Simulation summary

W$_2$La$_3$N$_6$ [I4/mmm]; HISS; mean density of states in a window of roughly ±0.4 eV centred on E$_F$ 0.257 states/eV per atom
AlZn$_7$ [Fm-3m]; hybrid DFT (HSE06); mean density of states in a window of roughly ±0.4 eV centred on E$_F$ 0.277 states/eV per atom